PET-MAD-S 1.6 (machine-learned potential) gives the (0001) surface of hexagonal close-packed Lu (d_slab = 16.1 Å) a surface formation energy of 1.24 J/m2. AM05 gives the (010) surface of Fe3CoPdNi (Amm2) (d_slab = 5.5 Å) (remark: doubtful: it includes the strain energy of another functional's geometry) a surface formation energy of 2.77 J/m2. r2SCAN gives a P_{S} center (site 2 of 3) in Cd4Zn2S3Se3 (P3m1) (1 out of 9) an energy of substitution of 2.56 eV. PBE predicts that a Ti_{Cr} center (next to 1 C) in Nb2Cr2CN (P4mm) (1 out of 8) has an average DOS within approximately ±0.4 eV of the Fermi level of 0.491 states/eV per atom. PBE predicts that a (110) surface slab of NiZn (thickness ≈ 8 Å, Pt substituted for the outermost Zn) has a largest single-site spin moment (m_max) of 0.207 μ_B. PBE gives PtPdSi2 (Pmn2_1) a volume per atom of 15.3 Å3/atom. rigid-ion Morse (force field) predicts that Mg4Zn3O7 (C2/m) has a frequency of the lowest Γ-point optical mode (negative values denote imaginary frequencies) of 157.4 cm^-1. HSE06@PBE gives Ba2HfPbO6 (P4/mmm) a calculated band-gap energy of 1.60 eV. r2SCAN predicts that Ba2YScSe5 (Cmc2_1) has a hole effective mass (harmonic mean over directions) of 0.504 m₀. TPSS gives the (0001) surface of quartz-type GeO2 (d_slab = 7.6 Å) a calculated band-gap energy of 3.09 eV. Measurements on bulk GeO2 (hexagonal, quartz type, P3121) find a band gap of 6.6 eV. PBE+D3(BJ) gives a sheet of Bi4Sb2Te9 (C2/m) (1 layer) an avg. NN distance rNN of 3.050 Å, a distance between the outermost atomic planes of 7.630 Å, a cell parameter a of 4.309 Å and a unit cell dimension b of 22.44 Å. PBEsol gives Hf6CN5 (C2/m) an average DOS within approximately ±0.4 eV of the Fermi level of 0.265 states/eV per atom. PBEsol predicts that the (010) surface of ordered TiSi0.5Ge0.5 (P-6m2) (d_slab = 7.0 Å) has an average DOS within approximately ±0.2 eV of the Fermi level of 1.075 states/eV per atom. PW91 predicts that an In_{Si} center in YNi2Si2 (I4/mmm) (1 out of 10) (remark: doubtful: it includes the strain energy of another functional's geometry) has an energy of substitution of 1.92 eV. r2SCAN predicts that Pb2AlTaO6 (Fm-3m) has a bulk modulus B of 192 GPa. PBEsol gives the (100) surface of ZrNiGe2 (Pmn2_1) (d_slab = 3.9 Å) a surface formation energy of 1.41 J/m2.